{"compound": "α-cristobalite SiO2(101) at a hydroxyl coverage of 4.9 nm⁻² (one OH per silanol Si)", "system": "reaction O-SiHCl2* + H2O2 → O-SiHCl(OOH)* + HCl (co-reactant's ligand exchange; following O-H* + SiHCl3 → O-SiHCl2* + HCl; the grafted Si is bonded to one O of the surface), periodic cell with a 1.63 nm² cross section", "method": "transition-state theory on HSE06-D3(BJ)//r²SCAN+rVV10 with a CCSD(T) cluster correction", "remark": "r2SCAN+rVV10 missed its lab check on barriers; a higher saddle may lie on the way", "log10 of the first-order rate constant in s⁻¹ for barrier crossing from the adsorbed state at 300 °C": 4.8, "log10 of the first-order rate constant in s⁻¹ for barrier crossing from the adsorbed state at 400 °C": 5.7}